First-principles data

r²SCAN+rVV10 run on α-cristobalite SiO2(101) at a hydroxyl coverage of 4.9 nm⁻² (one OH per silanol Si), reaction Si-O-H* + AlMe3 → Si-O-AlMe2* + CH4 (next cycle's ligand exchange; following O-H* + SiCl4 → O-SiCl3* + HCl and then O-SiCl3* + H2O → O-SiCl2(OH)* + HCl and then O-SiCl2(OH)* + H2O → O-SiCl(OH)2* + HCl and then O-SiCl(OH)2* + H2O → O-Si(OH)3* + HCl; the grafted Si is bonded to one O of the surface), 1.63 nm² cell finished: TS bond length of the new H-C bond = 1.56 Å, TS bond length of the new Al-O bond = 1.89 Å, TS bond length of the scissile O-H bond = 1.13 Å, TS bond length of the scissile Al-C bond = 2.09 Å, TS imaginary frequency (lower bound) = 973 cm⁻¹
r²SCAN+rVV10 run on GaAs(110), outermost Ga atoms each bonded to one OH, outermost As atoms each bonded to one H, reaction O-H* + AlMe3 → O-AlMe2* + CH4 (first ligand exchange), 1.35 nm² cell finished: transition-state interatomic distance of the H–C bond made in the reaction = 1.50 Å, transition-state interatomic distance of the Al–O bond made in the reaction = 1.84 Å, TS bond length of the O–H bond that is cleaved = 1.18 Å, TS bond length of the Al–C bond that is cleaved = 2.16 Å, lower bound on the TS imaginary frequency = 1123 cm⁻¹